| Compound | Symmetry | Case | Method | Remark | Result |
|---|---|---|---|---|---|
| AlSb (aluminum antimonide) | - | - | r2SCAN+rVV10 | - | average on-site harmonic force constant for aluminum 133 N/m; average on-site harmonic force constant for antimony 148 N/m |
| Fe$_7$Co | No. 166 | - | DFT-PBEsol | - | ω$_p$ for majority-spin electrons 3.9 eV; Fermi-level DOS of majority-spin electrons 0.73 per eV per atom; λ$_{ep}$ for majority-spin carriers 0.28; electron–phonon transport coupling constant λ$_{tr}$ for majority-spin carriers 0.29; plasma frequency of the minority-spin carriers 3.4 eV; Fermi-level DOS of minority-spin electrons 0.28 per eV per atom |
| gypsum (CaSO$_4$·2H$_2$O) | - | - | r2SCAN+rVV10 | has imaginary modes; without LO-TO splitting | ω$_{max}$(Γ) 3680 cm-1 |
| RbAuO$_2$ | No. 63 | electrons as charge carriers | HSE06 + SOC | - | thermopower at 600 K for a doping level of 1e+18 cm⁻³ -726 μV K⁻¹; thermopower at 600 K for a doping level of 1e+19 cm⁻³ -528 μV K⁻¹; thermopower at 600 K for a doping level of 1e+20 cm⁻³ -332 μV K⁻¹; thermopower at 600 K for a doping level of 1e+21 cm⁻³ -159 μV K⁻¹ |
| SrMg$_2$CrN$_4$ | No. 31 | - | DFT-r2SCAN | - | wavenumber of the most intense infrared band 769 cm-1; intensity of the strongest infrared line 2347 km/mol; total integrated IR intensity 9000 km/mol; highest infrared-active longitudinal optical mode frequency 912 cm-1 |
| breathing pyrochlore CuGaCr$_4$S$_8$ | - | - | DFT-r2SCAN | - | NN Cu–S separation 2.29 Å; NN Ga–S separation 2.29 Å; NN Cr–S separation 2.37 Å |
| BaRh2Ge2 | I4/mmm | holes | r2SCAN + SOC | The undoped crystal's own electrons and holes change the coefficient by 10 μV/K or more up to 10²¹ per cm³ at 300 K, up to 10²¹ at 600 K and up to 10²¹ at 900 K, and the second set's often at heavier doping and lower temperature too. Those values, of which some even have their sign reversed, hang on the overlap, and on giving electrons and holes the same relaxation time. HSE06 gives these bands no gap | maximum S²σ/τ at 300 K 0.022 ×10¹⁰ W/(m K² s); maximum S²σ/τ at 600 K 0.074 ×10¹⁰ W/(m K² s); maximum S²σ/τ at 900 K 0.064 ×10¹⁰ W/(m K² s) |
| monoclinic Nb$_6$C$_5$ | - | - | DFT-r2SCAN | - | resistivity temperature coefficient α at 300 K 0.45 % per K; electrical resistivity at 77 K 2.9 μΩ·cm; resistivity of a 8 nm nanowire along the most favorable of the three axes at 300 K 44 μΩ·cm; current-weighted average electron MFP ⟨ℓ⟩ at 300 K 5.6 nm; Drude relaxation time at 300 K 10 fs; electron thermal conductivity k$_e$ at 300 K (WF law) 21 W m⁻¹ K⁻¹ |